DFT results

Crystal, Space group, Case, Theory, μ(W) [μB], Relaxation volume ΔV_rel [Å³], Shortest tungsten-nitrogen distance [Å]
Ti2N, P42/mnm, tungsten dopant on a titanium site (W_Ti), r2SCAN, 0.0, -0.7, 2.06